Computed values

We ran r2SCAN on the neutral cesium self-interstitial in Cs1 F6 Hg1 Rb1 [P3m1] (27-atom supercell) and found that its mean density of states in a window of roughly ±0.4 eV centred on EF is 0.564 states/eV per atom.
We ran HSE06 on Nb10 Ta1 [C2/m] and found that its mean density of states in a window of roughly ±0.4 eV centred on EF is 1.181 states/eV per atom.
We ran PBEsol on WC-type HfS [P6̄m2] and found that its mean density of states in a window of roughly ±0.4 eV centred on EF is 0.116 states/eV per atom.
We ran optB88-vdW on Pt2 S3 Se3 Ta1 [P3m1] and found that its mean density of states in a window of roughly ±0.4 eV centred on EF is 0.255 states/eV per atom.
When a neutral chromium antisite on the aluminum site (12-fold site) in Al2 C2 Cr1 Ta3 [P3m1] (32-atom supercell) is calculated with BEEF-vdW, the mean density of states in a window of roughly ±0.4 eV centred on EF is 0.553 states/eV per atom, the spin polarization P close to the Fermi level is 4.00 %, the net spin magnetization integrated over the cell is 2.41 μ_B and the highest spin magnetic moment among all atomic sites is 2.470 μ_B.
When In6 La1 Y2 [P6/mmm] is calculated with r²SCAN+SOC, the mean density of states in a window of roughly ±0.4 eV centred on EF is 0.444 states/eV per atom.
When As3 Sc8 Se1 Te3 [R3̄m] is calculated with PBEsol, the mean density of states in a window of roughly ±0.4 eV centred on EF is 0.533 states/eV per atom.
We ran r2SCAN on Ga9 Sc2 Ti1 [P4/mmm] and found that its mean density of states in a window of roughly ±0.4 eV centred on EF is 0.375 states/eV per atom.
When Ba1 Co1 O6 Pb1 U1 [F4̄3m] is calculated with PBEsol+U (remark: doubtful), the mean density of states in a window of roughly ±0.4 eV centred on EF is 0.370 states/eV per atom and the spin polarization P close to the Fermi level is -99.59 %.
When a substitutional strontium impurity at the rubidium site in Br2 Cl4 Rb2 V1 [I4/mmm] (substituted fraction x = 1/8) is calculated with PBEsol, the mean density of states in a window of roughly ±0.4 eV centred on EF is 0.437 states/eV per atom, the spin polarization P close to the Fermi level is 99.73 %, the net spin magnetization integrated over the cell is 5 μ_B and the highest spin magnetic moment among all atomic sites is 1.261 μ_B.
We ran LDA on Al8 Mg1 Ni4 [C2/m] and found that its mean density of states in a window of roughly ±0.4 eV centred on EF is 0.333 states/eV per atom.
When a substitutional yttrium impurity at the lutetium site in Lu1 Pd1 Sn1 [P31m] (substituted fraction x = 1/9) is calculated with HISS, the mean density of states in a window of roughly ±0.4 eV centred on EF is 0.317 states/eV per atom.
We ran PBEsol on a neutral aluminum vacancy in Al2 Mn1 [Fddd] (24-atom supercell) and found that its mean density of states in a window of roughly ±0.4 eV centred on EF is 0.643 states/eV per atom, its spin polarization P close to the Fermi level is -61.58 %, its net spin magnetization integrated over the cell is 10.88 μ_B and its highest spin magnetic moment among all atomic sites is 1.976 μ_B.
We ran TASK on a neutral silicon vacancy in Co1 Ir1 Si2 Sr2 [P4̄m2] (24-atom supercell) and found that its mean density of states in a window of roughly ±0.4 eV centred on EF is 0.561 states/eV per atom.
When Mg2Si [P4/nmm] is calculated with rSCAN (remark: doubtful), the mean density of states in a window of roughly ±0.4 eV centred on EF is 0.227 states/eV per atom.
When a neutral indium antisite on the tin site (5-fold site) in In1 La2 Rh4 Sn3 [P4̄m2] (30-atom supercell) is calculated with HSE06, the mean density of states in a window of roughly ±0.4 eV centred on EF is 0.529 states/eV per atom.
When Pt1 Sr1 Zn1 [Pnma] is calculated with HSE06, the mean density of states in a window of roughly ±0.4 eV centred on EF is 0.293 states/eV per atom.
We ran HSE12s on a substitutional germanium impurity at the tin site in In2 Rh2 Sn1 [P4/mbm] (substituted fraction x = 1/6) and found that its mean density of states in a window of roughly ±0.4 eV centred on EF is 0.333 states/eV per atom.
We ran mBEEF on a substitutional gold impurity at the silver site in Ag1 Mg2 Ni1 [Fm3̄m] (substituted fraction x = 1/8) and found that its mean density of states in a window of roughly ±0.4 eV centred on EF is 0.408 states/eV per atom.
When Al1 Cu1 Pd1 Rh1 [F4̄3m] is calculated with AM05, the mean density of states in a window of roughly ±0.4 eV centred on EF is 0.364 states/eV per atom.
When the neutral silicon self-interstitial in Ba2 Pt3 Si4 Zn1 [P4̄m2] (30-atom supercell) is calculated with PBEsol, the mean density of states in a window of roughly ±0.4 eV centred on EF is 0.417 states/eV per atom.
When In1 P1 [P6₃/mmc] is calculated with PBEsol, the mean density of states in a window of roughly ±0.4 eV centred on EF is 0.350 states/eV per atom.
We ran optB88-vdW on a neutral Si-on-Ge antisite in Ti3TaGe2Si6 [C222] (24-atom cell) and found that its mean density of states in a window of roughly ±0.4 eV centred on EF is 0.300 states/eV per atom.
When a substitutional calcium impurity at the niobium site in Nb₂AlC MAX phase [P6₃/mmc] (25% Ca substitution) is calculated with OFR2, the mean density of states in a window of roughly ±0.4 eV centred on EF is 0.536 states/eV per atom.
When neutral interstitial carbon in Mo1 Ni1 P2 Sr1 [I4̄m2] (25-atom supercell) is calculated with r²SCAN+rVV10+SOC, the mean density of states in a window of roughly ±0.4 eV centred on EF is 0.435 states/eV per atom.
We ran HISS on Mo1 Nb2 Ta1 W4 [Pmmm] and found that its mean density of states in a window of roughly ±0.4 eV centred on EF is 0.447 states/eV per atom.
We ran rev-vdW-DF2 on Ni1 Pd3 S8 [R3̄m] and found that its mean density of states in a window of roughly ±0.4 eV centred on EF is 0.244 states/eV per atom.
We ran r²SCAN+rVV10 on CrPdAu2 [P4/mmm] and found that its mean density of states in a window of roughly ±0.4 eV centred on EF is 0.619 states/eV per atom, its spin polarization P close to the Fermi level is 73.70 % and its highest spin magnetic moment among all atomic sites is 3.879 μ_B.
When a neutral tantalum vacancy (site 2 of 2) in C6 Nb1 Ta2 V3 [P4mm] (48-atom supercell) is calculated with r2SCAN, the mean density of states in a window of roughly ±0.4 eV centred on EF is 0.451 states/eV per atom.
When a substitutional nickel impurity at the iron site in Al1 Fe1 Ge1 [P4₂/mmc] (substituted fraction x = 1/8) is calculated with r2SCAN, the mean density of states in a window of roughly ±0.4 eV centred on EF is 0.559 states/eV per atom.
We ran vdW-DF3-opt2 on a neutral yttrium vacancy in Mg2 Si2 Y1 [P4/mmm] (30-atom supercell) and found that its mean density of states in a window of roughly ±0.4 eV centred on EF is 0.318 states/eV per atom.
We ran PBEsol on In substituting for Pd in PdNiGe [P4/nmm] (25% In) and found that its mean density of states in a window of roughly ±0.4 eV centred on EF is 0.487 states/eV per atom.